Calculated properties

We ran r2SCAN on ScNi2Ge3 [No. 139] and found that its N(EF) is 0.48 per eV per atom.
We ran r2SCAN on YRh2PdB [No. 123] and found that its N(EF) is 0.050 per eV per atom.
When CsCe2Te6 [No. 38] is calculated with r²SCAN+rVV10, the N(EF) is 0.66 per eV per atom.
When Mg5TiZn6 [No. 65] is calculated with r2SCAN, the N(EF) is 0.37 per eV per atom.